First-principles data

AgCl(100), reaction Ag(PMe3)* + PMe3(g) → Ag(PMe3)2* at a top Ag atom (originally bonded to 4 Cl), 1.81 nm² cell
functional: rev-vdW-DF2//r²SCAN+rVV10
remark: not checked against measurements; a state is an ion pair, not a neutral adsorbed molecule; a state may be metastable; the whole slab distorted, so it may not be the real surface
reaction energy of the ligand's uptake: -0.83 eV

W segregated to the coincidence interface between Mo(110) and body-centered cubic Ta(110), one solute atom per 0.63 nm², matched at 9:8 surface cells, rotated by 19.5°, Ta strained by 1.1% and 1.1%
functional: r²SCAN
remark: not checked against measurements; an idealized interface, with no sites tried inside the Ta; an atom of the conductor has entered the other material
free-surface segregation energy from a substitutional site in bulk Mo (negative if bound) (solute on the Ta fracture surface): 1.88 eV